Formula, Symmetry, Case, Theory, Remark, Formation energy [eV]
In₃P₂As, Pm, "neutral interstitial In (Inᵢ), 24-atom cell, chemical potentials of the pure elements", MS2, doubtful: it includes the strain energy of another functional's geometry, 3.41